Calculations on a 3-layer stack of BN in Ab Ba Ab stacking (sites lettered from the bottom, anions in capitals) with rev-vdW-DF2 (remark: not checked against measurements) yield a lattice constant a (taken from the isolated layer and kept fixed) of 2.509 Å, an interlayer binding energy E_b per interface of 20.69 meV/Å^2, an electrostatic potential difference (vacuum above minus vacuum below) of 0.0 mV and a perpendicular 2D polarization P_⊥ (positive from bottom to top) of 0.000 pC/m.
With r2SCAN+rVV10, we obtain for 3L-MoS2 in the AbA-BcB-AbA configuration (sites lettered from the bottom, anions in capitals) a lattice constant a (taken from the isolated layer and kept fixed) of 3.171 Å, an electrostatic potential difference (vacuum above minus vacuum below) of 0.0 mV and a perpendicular 2D polarization P_⊥ (positive from bottom to top) of 0.000 pC/m.
With optB86b-vdW, we obtain for an AbA CaC AbA stacked MoS2/MoS2/WS2 heterostructure with WS2 on top (sites lettered from the bottom, anions in capitals, strained to a common lattice) (remark: not checked against measurements) an a of 3.164 Å, an interlayer binding energy E_b per interface of 25.12 meV/Å^2, an electrostatic potential difference (vacuum above minus vacuum below) of 37.1 mV and a perpendicular 2D polarization P_⊥ (positive from bottom to top) of 0.328 pC/m.
With rev-vdW-DF2, we obtain for an antiparallel bilayer of MoSi2N4 sliding from AbBcBbA BaAcAaB to AbBcBbA CbBaBbC stacking (sites lettered from the bottom, anions in capitals) (remark: not checked against measurements) a lattice constant a (taken from the isolated layer and kept fixed) of 2.903 Å.
Calculations on a bilayer of α-In2Se3-type In2S3 (fourfold side down) sliding from AbBcA BcCaB to AbBcA CaAbC stacking (sites lettered from the bottom, anions in capitals) with LDA (remark: not checked against measurements; a layer's own planes slip at some shifts, so it may keep its form only by symmetry) yield a lattice constant a (taken from the isolated layer and kept fixed) of 3.824 Å.
With optB86b-vdW, we obtain for a 4-layer stack of H-MoTe2 in AbA BcB AbA BcB stacking (sites lettered from the bottom, anions in capitals) (remark: not checked against measurements) a lattice constant a (taken from the isolated layer and kept fixed) of 3.518 Å, an interlayer binding energy E_b per interface of 24.87 meV/Å^2, an electrostatic potential difference (vacuum above minus vacuum below) of -56.8 mV and a perpendicular 2D polarization P_⊥ (positive from bottom to top) of -0.503 pC/m.
Calculations on ML α-In2Se3 (relaxed from a polar start, fourfold metal below and sixfold above) with r²SCAN (remark: not checked against measurements) yield an a of 4.053 Å, a thickness measured from the bottom atomic plane to the top atomic plane of 6.74 Å, a height of the middle anion above the metals' mean of 0.413 Å, a perpendicular 2D polarization P_⊥ (positive from bottom to top) of -11.89 pC/m and an electrostatic potential offset of the upper vacuum from the lower vacuum of -1.343 V.
Calculations on parallel-stacked 4-layer MoSe2 with an AbA BcB AbA BcB sequence (sites lettered from the bottom, anions in capitals) with optB86b-vdW (remark: not checked against measurements) yield a lattice constant a (taken from the isolated layer and kept fixed) of 3.291 Å, an interlayer binding energy E_b per interface of 24.97 meV/Å^2, an electrostatic potential difference (vacuum above minus vacuum below) of -52.4 mV and a perpendicular 2D polarization P_⊥ (positive from bottom to top) of -0.464 pC/m.
With rev-vdW-DF2, we obtain for a parallel bilayer of WSi2N4 sliding from AbBcBbA BcCaCcB to AbBcBbA CaAbAaC stacking (sites lettered from the bottom, anions in capitals) (remark: not checked against measurements) a lattice constant a (taken from the isolated layer and kept fixed) of 2.909 Å, a change in the electrostatic potential step (top vacuum minus bottom vacuum) of -278.4 mV, a switchable P_2D (half the absolute change in vertical dipole per area) of 1.232 pC/m, a single-layer 2D elastic constant C11 of 558.6 N/m and a single-layer 2D elastic constant C12 of 156.1 N/m.
Calculations on an antiparallel-stacked SnSe2 bilayer (interlayer sliding, AbC AcB → AbC BaC) (at -2% biaxial strain, sites lettered from the bottom, anions in capitals) with LDA (remark: not checked against measurements) yield a lattice parameter fixed to that of the isolated monolayer at the same strain of 3.696 Å, a change in the electrostatic potential step (top vacuum minus bottom vacuum) of -56.3 mV, a switchable P_2D (half the absolute change in vertical dipole per area) of 0.249 pC/m, an energy barrier to lateral sliding of the layers of 26.00 meV per unit cell, an E_barrier/A for interlayer sliding of 2.198 meV/Å^2 and a maximum interlayer shear stress of 526 MPa.
Calculations on a 3-layer GaS slab with the stacking sequence AbbA BccB CaaC (sites lettered from the bottom, anions in capitals) with LDA (remark: not checked against measurements) yield a lattice constant a (taken from the isolated layer and kept fixed) of 3.532 Å, an electrostatic potential difference (vacuum above minus vacuum below) of -46.3 mV and a perpendicular 2D polarization P_⊥ (positive from bottom to top) of -0.410 pC/m.
Calculations on a stack of MoSe2, WSe2 and MoSe2 (bottom to top) in AbA BcB CaC stacking (sites lettered from the bottom, anions in capitals, strained to a common lattice) with r2SCAN+rVV10 (remark: not checked against measurements) yield an a of 3.303 Å, a biaxial strain in the MoSe2 layer of 0.01 %, a biaxial strain in the WSe2 layer of -0.02 %, an interlayer binding energy E_b per interface of 21.53 meV/Å^2, an electrostatic potential difference (vacuum above minus vacuum below) of -96.2 mV and a perpendicular 2D polarization P_⊥ (positive from bottom to top) of -0.852 pC/m.
Calculations on a 4-layer stack of InSe in AbbA BccB AbbA BccB stacking (sites lettered from the bottom, anions in capitals) with rev-vdW-DF2 (remark: not checked against measurements) yield a lattice constant a (taken from the isolated layer and kept fixed) of 4.035 Å, an interlayer binding energy E_b per interface of 15.87 meV/Å^2, an electrostatic potential difference (vacuum above minus vacuum below) of -7.7 mV and a perpendicular 2D polarization P_⊥ (positive from bottom to top) of -0.068 pC/m.
With optB86b-vdW, we obtain for a 5-layer stack of WSe2 in AbA BcB AbA BcB CbC stacking (sites lettered from the bottom, anions in capitals) (remark: not checked against measurements) a lattice constant a (taken from the isolated layer and kept fixed) of 3.297 Å, an interlayer binding energy E_b per interface of 24.98 meV/Å^2, an electrostatic potential difference (vacuum above minus vacuum below) of -50.8 mV and a perpendicular 2D polarization P_⊥ (positive from bottom to top) of -0.450 pC/m.
Calculations on an antiparallel bilayer of SnSe2 on HfSe2 sliding from AbC AcB to AbC BaC stacking (sites lettered from the bottom, anions in capitals, strained to a common lattice) with LDA (remark: not checked against measurements) yield an a of 3.721 Å, a change in the electrostatic potential step (top vacuum minus bottom vacuum) of -143.0 mV, a switchable P_2D (half the absolute change in vertical dipole per area) of 0.633 pC/m, a sliding barrier (out of AbC AcB stacking) of 23.99 meV per unit cell, a sliding barrier per area (out of AbC AcB stacking) of 2.000 meV/Å² and a sliding barrier (out of AbC BaC stacking) of 6.56 meV per unit cell.
With rev-vdW-DF2, we obtain for a 5-layer stack of WS2 in AbA BcB CbC BcB CbC stacking (sites lettered from the bottom, anions in capitals) (remark: not checked against measurements) a lattice constant a (taken from the isolated layer and kept fixed) of 3.170 Å, an interlayer binding energy E_b per interface of 22.79 meV/Å^2, an electrostatic potential difference (vacuum above minus vacuum below) of -61.1 mV and a perpendicular 2D polarization P_⊥ (positive from bottom to top) of -0.541 pC/m.
With optB86b-vdW, we obtain for a bilayer of H-WSTe (S-W-Te from the bottom) on MoSe2 sliding from AbA BaB to AbA CbC stacking (sites lettered from the bottom, anions in capitals, strained to a common lattice) (remark: not checked against measurements) an a of 3.317 Å, a change in the electrostatic potential step (top vacuum minus bottom vacuum) of -33.8 mV and a switchable P_2D (half the absolute change in vertical dipole per area) of 0.149 pC/m.
Calculations on an antiparallel-stacked PtSe2 bilayer (interlayer sliding, AbC AcB → AbC BaC) (at -2% biaxial strain, sites lettered from the bottom, anions in capitals) with optB86b-vdW (remark: not checked against measurements) yield a lattice parameter fixed to that of the isolated monolayer at the same strain of 3.636 Å, a change in the electrostatic potential step (top vacuum minus bottom vacuum) of -160.2 mV, a switchable P_2D (half the absolute change in vertical dipole per area) of 0.709 pC/m, a single-layer 2D elastic constant C11 of 74.4 N/m and a single-layer 2D elastic constant C12 of 24.0 N/m.
With r2SCAN+rVV10, we obtain for an antiparallel-stacked HfS2 bilayer (interlayer sliding, AbC AcB → AbC BaC) (under a vertical pressure of 2 GPa, sites lettered from the bottom, anions in capitals) (remark: not checked against measurements) a lattice constant a (taken from the isolated layer and kept fixed) of 3.627 Å, a change in the electrostatic potential step (top vacuum minus bottom vacuum) of -71.0 mV, a switchable P_2D (half the absolute change in vertical dipole per area) of 0.314 pC/m, an energy barrier to lateral sliding of the layers of 22.85 meV per unit cell, an E_barrier/A for interlayer sliding of 2.005 meV/Å^2 and a maximum interlayer shear stress of 479 MPa.
Calculations on a bilayer of WSSe (S-W-Se from the bottom) on MoSSe (Se-Mo-S from the bottom) sliding from AbA BaB to AbA CbC stacking (sites lettered from the bottom, anions in capitals, strained to a common lattice) with LDA (remark: not checked against measurements) yield an a of 3.186 Å, a change in the electrostatic potential step (top vacuum minus bottom vacuum) of 5.1 mV, a switchable P_2D (half the absolute change in vertical dipole per area) of 0.023 pC/m, an interlayer sliding barrier starting from the AbA BaB configuration of 25.55 meV per unit cell, an area-normalized sliding barrier from the AbA BaB state of 2.906 meV/Å^2 and an activation energy for interlayer sliding from AbA CbC stacking of 7.77 meV per unit cell.
With r2SCAN+rVV10, we obtain for a stack of α-In2Se3-type Ga2Se3 (fourfold side up), α-In2Se3-type Ga2Se3 (fourfold side up) and α-In2Se3-type Ga2Se3 (fourfold side down) (bottom to top) in AcBbA BaCcB CaAbC stacking (sites lettered from the bottom, anions in capitals) (remark: not checked against measurements) a lattice constant a (taken from the isolated layer and kept fixed) of 3.776 Å and a magnitude of the electrostatic potential step across a lone α-In2Se3-type Ga2Se3 layer on this lattice of 1.285 V.
With LDA, we obtain for an antiparallel bilayer of boron phosphide on MoS2 sliding from AbA Ba to AbA Cb stacking (sites lettered from the bottom, anions in capitals, strained to a common lattice) (remark: not checked against measurements) an a of 3.152 Å, a change in the electrostatic potential step (top vacuum minus bottom vacuum) of 148.5 mV, a switchable P_2D (half the absolute change in vertical dipole per area) of 0.658 pC/m, a sliding barrier (out of AbA Cb stacking) of 31.22 meV per unit cell, a sliding barrier per area (out of AbA Cb stacking) of 3.629 meV/Å² and a sliding barrier (out of AbA Ba stacking) of 0.37 meV per unit cell.
Calculations on a bilayer of WSSe (Se-W-S from the bottom) on MoSe2 sliding from AbA BaB to AbA CbC stacking (sites lettered from the bottom, anions in capitals, strained to a common lattice) with rev-vdW-DF2 (remark: not checked against measurements) yield an a of 3.261 Å, a change in the electrostatic potential step (top vacuum minus bottom vacuum) of 4.6 mV and a switchable P_2D (half the absolute change in vertical dipole per area) of 0.021 pC/m.
With rev-vdW-DF2, we obtain for a parallel bilayer of ZrSe2 sliding from AbC AbC to AbC BcA stacking (sites lettered from the bottom, anions in capitals) (remark: not checked against measurements) a lattice constant a (taken from the isolated layer and kept fixed) of 3.768 Å.